We ran DFT (PBEsol) on Co6Ru (C2/m) and found that its β (conventional cell) is 97.90 °.